amorphous SiO2 with 4.1 OH per nm², band of the Si-O stretch of OH bonded to Ru and Si (mixed with the Si-O stretch of OH bonded to Si; one mode per cell) at the reacting site before the step O-H* + O-Ru(C5H5)* → (O)2Ru* + CpH (earlier: RuCp2 binds at O-H and loses Cp as CpH), 1.5 nm² cell / PBEsol (remark: not checked against measurements; one small patch, and a learned potential made the glass) / IR band intensity per simulation cell (electric field along the surface normal) 13 km/mol